| Crystal | Symmetry | Case | Functional | Calculated Eg (direct) [eV] |
|---|---|---|---|---|
| AgCNS | C2/c | +4.5% shear strain between [100] and [010] | GW (G₀W₀@r2SCAN) | 4.085 |